TaNbWRu intermetallic (F-43m), (110) facet, thickness t = 9.0 Å / r²SCAN+SOC (remark: doubtful: it includes the strain energy of another functional's geometry) / surface energy γ 2.97 J m⁻²